DFT results

Formula; Space group; System; Functional; Remark; Result
Al(C2H5)3Cl(ads) → Al(C2H5)2Cl(ads) + C2H5(ads) on mixed-terminated (Al/Co) CoAl(110); -; -; harmonic transition-state theory on rev-vdW-DF2; "this method missed its lab check on barriers; close to its periodic image, so may depend on the cell's size; the barrier may be too low, as DFT didn't follow the whole path"; "log10 of the forward rate constant in s⁻¹ (200 °C) 12.4; log10 of the forward rate constant in s⁻¹ (300 °C) 12.5; log10 of the forward rate constant in s⁻¹ (400 °C) 12.6; log10 of the backward rate constant in s⁻¹ (300 °C, per site at unit coverages) 4.3"
amorphous SiO2 with one OH group to six Si, containing one interstitial Mo atom; -; defect charge 0, energetically preferred site of each cell, arithmetic mean over cells; r2SCAN meta-GGA; "not checked against measurements; the glass is a bond-switching model"; "solution energy (against bulk Mo) 2.63 eV; solution energy (against a free Mo atom) -2.98 eV"
gas-phase dissociative ionization e⁻ + Nb(NtBu)Br2 → Nb(NtBu)Br + Br⁺ + 2 e⁻; -; -; B2GP-PLYP-D3(BJ)//ωB97X-D3(BJ); not checked against measurements; thermochemical threshold energy at 0 K 16.11 eV
Al3Y; P63/mmc; interstitial Al; r2SCAN meta-GGA; this method missed its lab check on diffusion in compounds; "migration barrier (in the basal plane) 0.15 eV; activation energy of diffusion, formation plus migration (in the basal plane, stoichiometric crystal at 300 °C) 3.48 eV; migration barrier (along c) 0.34 eV; activation energy of diffusion, formation plus migration (along c, stoichiometric crystal at 300 °C) 3.67 eV; migration barrier counted from the lowest metastable state on its path (along c) 0.23 eV"
the gas-phase reaction SbH2(nPr) → SbH + C3H8; -; -; CCSD(T)//PBE0-D3(BJ); "not checked against measurements; the products need a change of spin"; activation enthalpy at 298 K (one step) 178.2 kJ/mol
H_i defect in amorphous Ga-Zn oxide, cation ratio Ga:Zn = 2:1; -; 168-atom cell, configuration 4; HISS + transition-state theory with r2SCAN prefactors; "a learned potential made the glass; the activation energy is too high, to judge by measurements"; "activation energy of the defect's diffusivity (charge +1, 100 to 400 °C) 1.61 eV; log10 of the diffusivity's Arrhenius prefactor in cm²/s (charge +1, 100 to 400 °C) -0.4"
the reaction Rh(C2H4)2(acac)* → Rh(CH3C(O)CHC(CH2)O)(C2H4)2* + H* on Rh(211); -; acac: acetylacetonate; harmonic transition-state theory on optB88-vdW//rev-vdW-DF2; the same calculation in rev-vdW-DF2 missed its lab check on barriers; "log10 of the forward rate constant in s⁻¹ (200 °C) 9.0; log10 of the forward rate constant in s⁻¹ (300 °C) 9.5; log10 of the forward rate constant in s⁻¹ (400 °C) 10.0; log10 of the backward rate constant in s⁻¹ (300 °C, per site at unit coverages) -2.8; log10 of the reaction probability per collision from the gas (300 °C) 0.0"
low-density a-InGaZnO4 (ρ = 5.24 g/cm³); -; "O atom (of a hydroxyl; neighbours Zn at 2.01 Å (which has 4 O), Zn at 2.06 Å (5 O), In at 2.45 Å (6 O); H at 0.975 Å; 0.98 Å from the defect) at interstitial H (charge -1; as a hydroxyl; nearest metals Ga at 2.4 Å, Zn at 2.5 Å, Zn at 2.5 Å, In at 2.6 Å and In at 3.1 Å)"; LAK on r2SCAN geometries; "such values missed their lab check; a learned potential made the glass; metals trap two of the electrons, and in HSE06 such forms are almost never as stable as charge +1; includes a lasting rearrangement of the glass"; "quadrupole coupling C_Q of ¹⁷O -6.32 MHz; field-gradient asymmetry η 0.04"